Simulation summary

## Rh2AsBi (space group P21/c), neutral Bi vacancy, 32-atom cell
BEEF-vdW results
density of states within about 0.4 eV of the Fermi level: 0.561 states/eV per atom

## Sc2Mn2CSi2 (space group I4/mmm, no. 139), point defect Sc_i⁰, 35-atom cell
r2SCAN+rVV10 results
density of states within about 0.4 eV of the Fermi level: 0.629 states/eV per atom
spin polarisation near the Fermi level: 3.84 %
largest spin moment on one atom: 1.153 μB

## intermetallic NbIr (space group Pmma, no. 51)
vdW-DF3-opt2 results
density of states within about 0.4 eV of the Fermi level: 0.861 states/eV per atom

## La5Cu4P4O4Cl2 (space group I4/mmm, no. 139), point defect Cl_Cu⁰, 38-atom cell
DFT-PBEsol results
remark: doubtful: the cell, or its vacuum, may be too small for this result
density of states within about 0.4 eV of the Fermi level: 0.175 states/eV per atom